DFT results

Ta2VN5 [P21/c] by r²SCAN => mass density 8.23 g/cm³, E_hull (compound itself excluded from the hull) 102 meV atom⁻¹, atomization energy per atom 6.65 eV per atom
HfMo2O5 [Pc] by r²SCAN => mass density 8.13 g/cm³, E_hull (compound itself excluded from the hull) 104 meV atom⁻¹, atomization energy per atom 6.49 eV per atom, DOS at the Fermi level 0.15 per eV per atom
MnRu3Si4 [P1] by r²SCAN => E_form -0.59 eV per atom
AgNbO4 [P-1] by r²SCAN => maximum on-site magnetic moment 0.50 μ_B, μ0M 0.00 T, energy of the lowest non-ferromagnetic order relative to the ferromagnetic state -8 meV per magnetic atom
RuSiO6 [Cm] by r2SCAN+rVV10 (remark: the magnetic order is undecided) => maximum on-site magnetic moment 1.08 μ_B, μ0M 0.06 T
WIr12In3B2 [P-4m2] by r²SCAN => E_form -0.23 eV per atom
Cu3ScO3 [I4132] by r²SCAN => mass density 4.62 g/cm³, E_hull (compound itself excluded from the hull) 207 meV atom⁻¹, atomization energy per atom 4.96 eV per atom
hexagonal YMnO3 [P63cm] by r²SCAN => G 77 GPa, Young's modulus E 201 GPa
CuBS2(0 3 1) surface [C222] by r²SCAN => specific surface energy 0.40 J/m²
Na4LiH5(1 0 3) surface [Immm] by r²SCAN => specific surface energy 0.30 J/m²
LuFe4P2 [P42/mnm] by r²SCAN => total magnetic moment per atom 1.45 Bohr magnetons per atom
Li2Ba4ScOsO6F6 [I4/mmm] by r2SCAN+rVV10 => mass density 6.36 g/cm³, E_hull (compound itself excluded from the hull) 33 meV atom⁻¹, atomization energy per atom 5.69 eV per atom
Mn4Ni3PdCu8 [P4/mmm] by r²SCAN => transport spin polarization for the optimal current direction 37 %, max. AM spin splitting 0.68 eV, average altermagnetic (AM) splitting of opposite-spin bands 0.104 eV, altermagnetic (AM) stabilisation energy ΔE = min(E_non-AM) − min(EAM) 52.2 meV per magnetic atom
orthorhombic AgInSe2 by r2SCAN+rVV10 => E_form -0.50 eV per atom [experiment: AgInSe2 (I-42d): formation enthalpy -241.8 kJ/mol]
LiAg2VO4 [I-4] by r²SCAN => E_form -1.68 eV per atom
CaNiPd6 [Fm-3m] by r²SCAN => mass density 9.95 g/cm³, atomization energy per atom 4.13 eV per atom